Simulation summary

gaseous CrO2Et (name: ethyldioxochromium) was studied in ωB97M-V//ωB97X-D3(BJ) (remark: not checked against measurements), where its IE_ad equals 9.15 eV.

gaseous Cu(OH)(Me-amd) (name: (N,N'-dimethylacetamidinato)(hydroxo)copper) was studied in B2GP-PLYP-D3(BJ)//ωB97X-D3(BJ) (remark: not checked against measurements; a ground state's spin is unsure), where its IE_ad equals 7.62 eV.

gaseous CoF(OH) (name: fluoro(hydroxo)cobalt) was studied in B2GP-PLYP-D3(BJ)//ωB97X-D3(BJ) (remark: not checked against measurements; an electronic state is unsure), where its IE_ad equals 10.16 eV.

gaseous Ta(NMe2)2 (name: bis(dimethylamido)tantalum) was studied in r2SCAN-D4//ωB97X-D3(BJ) (remark: not checked against measurements; a ground state's spin is unsure), where its IE_ad equals 5.45 eV.

gaseous GeBr2 (name: dibromogermylene) was studied in ωB97M-V//ωB97X-D3(BJ) (remark: not checked against measurements), where its IE_ad equals 9.64 eV, its vertical electron affinity (VEA) equals 1.35 eV, its AEA equals 1.62 eV and its E(neutral) − E(anion) at the anion's equilibrium geometry equals 1.81 eV.

Within ωB97M-V//ωB97X-D3(BJ), gaseous AlH2(hmds) (name: (bis(trimethylsilyl)amido)dihydridoaluminium) (remark: not checked against measurements) is found to have an IE_ad of 8.16 eV, an AEA of 0.20 eV and an E(neutral) − E(anion) at the anion's equilibrium geometry of 1.15 eV.

gaseous ZrCl2(NHMe) (name: dichloro(methylamido)zirconium) was studied in ωB97M-V//ωB97X-D3(BJ) (remark: not checked against measurements), where its IE_ad equals 6.95 eV.

gaseous GaMeBr2 (name: dibromo(methyl)gallium) was studied in ωB97M-V//ωB97X-D3(BJ) (remark: not checked against measurements), where its IE_ad equals 9.80 eV, its AEA equals 1.27 eV and its E(neutral) − E(anion) at the anion's equilibrium geometry equals 2.44 eV.

Within CCSD(T)//ωB97X-D3(BJ), gaseous CuCl(OH) (name: chloro(hydroxo)copper) (remark: not checked against measurements; a ground state's spin is unsure) is found to have an IE_ad of 11.10 eV.

gaseous Te(NH2) (name: amidotellurium) was studied in B2GP-PLYP-D3(BJ)//ωB97X-D3(BJ) (remark: not checked against measurements; a ground state's spin is unsure), where its IE_ad equals 8.08 eV.

gaseous CH2=CF (name: 1-fluorovinyl radical) was studied in r2SCAN-D4//ωB97X-D3(BJ), where its IE_ad equals 8.87 eV.

gaseous SnH(NMe3) (name: hydrido(trimethylamine)tin) was studied in ωB97M-V//ωB97X-D3(BJ) (remark: not checked against measurements), where its IE_ad equals 5.82 eV.

Within ωB97M-V//ωB97X-D3(BJ), gaseous O (name: oxygen atom) (remark: not checked against measurements) is found to have an IE_ad of 13.79 eV.

gaseous SnCl3(NHMe2) (name: trichloro(dimethylamine)tin) was studied in ωB97M-V//ωB97X-D3(BJ) (remark: not checked against measurements), where its IE_ad equals 6.68 eV.

gaseous LaCl2 (name: lanthanum dichloride) was studied in B2GP-PLYP-D3(BJ)//ωB97X-D3(BJ) (remark: not checked against measurements), where its IE_ad equals 5.96 eV, its vertical electron affinity (VEA) equals 1.20 eV, its AEA equals 1.27 eV and its E(neutral) − E(anion) at the anion's equilibrium geometry equals 1.33 eV.

Within r2SCAN-D4//ωB97X-D3(BJ), gaseous CFI3 (name: fluorotriiodomethane) (remark: not checked against measurements) is found to have an adiabatic ionisation energy to the rearranged cation of 8.95 eV, a vertical electron affinity (VEA) of 1.49 eV, an AEA of 2.38 eV and an E(neutral) − E(anion) at the anion's equilibrium geometry of 2.55 eV.

Within r2SCAN-D4//ωB97X-D3(BJ), gaseous Ru(EtCp) (name: (ethylcyclopentadienyl)ruthenium) (remark: not checked against measurements) is found to have an IE_ad of 5.51 eV and a vertical electron affinity (VEA) of 0.61 eV.

gaseous GeCl(C2H4) (name: chloro(ethylene)germanium) was studied in ωB97M-V//ωB97X-D3(BJ) (remark: not checked against measurements), where its IE_ad equals 7.00 eV.

gaseous TiHCl2 (name: dichlorohydridotitanium) was studied in r2SCAN-D4//ωB97X-D3(BJ) (remark: not checked against measurements; a ground state's spin is unsure), where its IE_ad equals 8.43 eV.

gaseous Mo(CO)2 (name: dicarbonylmolybdenum) was studied in B2GP-PLYP-D3(BJ)//ωB97X-D3(BJ) (remark: this method's mean absolute error is over its lab check's limit; a ground state's spin is unsure), where its IE_ad equals 7.12 eV.

gaseous MoO2Cl(OtBu) (name: (tert-butoxo)chlorodioxomolybdenum) was studied in B2GP-PLYP-D3(BJ)//ωB97X-D3(BJ) (remark: not checked against measurements), where its IE_ad equals 10.01 eV, its vertical electron affinity (VEA) equals 0.54 eV, its AEA equals 1.60 eV and its E(neutral) − E(anion) at the anion's equilibrium geometry equals 2.15 eV.

gaseous C6F5 (name: pentafluorophenyl radical) was studied in B2GP-PLYP-D3(BJ)//ωB97X-D3(BJ) (remark: a ground state's spin is unsure), where its IE_ad equals 9.69 eV.

Within ωB97M-V//ωB97X-D3(BJ), gaseous SiHCl2 (name: dichlorosilyl radical) is found to have an IE_ad of 7.68 eV and an AEA of 2.43 eV.

Within ωB97M-V//ωB97X-D3(BJ), gaseous CH3OCO (remark: not checked against measurements) is found to have an IE_ad of 7.31 eV.